First-principles data

Pt at the bcc Mo Σ9 (114)[1-10] symmetric tilt GB, segregation site: most open Mo, boundary area per solute atom = 0.84 nm² / r2SCAN meta-GGA (remark: this method missed its lab check) / solute segregation energy, referenced to a substitutional site in bulk Mo (negative values favour segregation) -0.91 eV